{"formula": "In4Ge2TeS", "sg": "I-4", "xc": "MACE-MPA-0 (machine-learned potential)", "bulk modulus B_0 [GPa]": 43}
{"formula": "LuInSe2", "sg": "Amm2", "xc": "r2SCAN meta-GGA", "volume [Å³/atom]": 23.6}
{"formula": "wurtzite indium mononitride", "case": "under uniaxial strain of -2.4% in the [11-20] direction", "xc": "r2SCAN meta-GGA", "strain energy per atom [meV/atom]": 4.556, "stress along the uniaxial loading direction (positive for tension) [GPa]": -3.900}
{"formula": "Ba4Pd4Te3Se", "sg": "Imm2", "case": "+1% (010) biaxial strain", "xc": "HSE06 hybrid DFT", "volume [Å³/atom]": 28.7}
{"formula": "Mg2AgGaSe4", "sg": "I-42m", "case": "sheared by +1.12% between the [100] and [001] axes", "xc": "mBJ", "calculated minimum direct band gap [eV]": 2.600}
{"formula": "LiSi2P3", "sg": "Imm2", "xc": "PBEsol+D3(BJ)", "lowest zone-center optical phonon frequency (negative if imaginary) [cm^-1]": 54.02}
{"formula": "SnGe3", "sg": "R-3m", "xc": "GFN1-xTB (tight binding)", "volume [Å³/atom]": 26.3}
{"formula": "Nb5Mo3", "sg": "P4/mmm", "case": "at 4.5 GPa", "xc": "r2SCAN meta-GGA", "unit cell dimension a [Å]": 3.211, "unit-cell edge length c [Å]": 12.91, "ρ [g/cm³]": 9.384, "average nearest-neighbour interatomic distance [Å]": 2.755, "minimum distance from Mo to its nearest neighbors [Å]": 2.745, "longest center-to-vertex distance in the Mo coordination polyhedron [Å]": 2.784}
{"formula": "Ti6PdAu", "sg": "Pm-3", "xc": "HSE06 hybrid DFT", "density of states within about 0.2 eV of the Fermi energy [states/eV per atom]": 0.624}
{"formula": "ZrTiRh", "sg": "P4/nmm", "xc": "HSE03", "calculated band gap E_g [eV]": 0.00}
{"formula": "Ti4AlC2Se", "sg": "P-6m2", "xc": "HSE06 hybrid DFT", "volume [Å³/atom]": 13.5}
{"formula": "Hf2Nb2C3N", "sg": "Pmmm", "xc": "PET-OMAD-S (machine-learned potential)", "formation energy [eV per atom]": -1.05}
{"formula": "ZrNi2P2", "sg": "I4/mmm", "xc": "HSE06 hybrid DFT", "remark": "without LO-TO splitting", "maximum zone-center phonon frequency (no LO-TO splitting) [cm^-1]": 487}
{"formula": "CaLu2SnO6", "sg": "R3", "xc": "HSE06 hybrid DFT", "calculated minimum direct band gap [eV]": 5.166}
{"formula": "Zr4S2Se5Te", "sg": "P3m1", "xc": "DFT-LDA", "remark": "doubtful: it includes the strain energy of another functional's geometry", "formation energy [eV per atom]": -1.37}
{"formula": "NbWAl", "sg": "I4mm", "case": "on the lattice of VWAl", "xc": "r2SCAN+SOC", "density of states within about 0.2 eV of the Fermi energy [states/eV per atom]": 0.459, "mean magnitude of the group velocity on the Fermi surface [10⁵ m/s]": 4.181}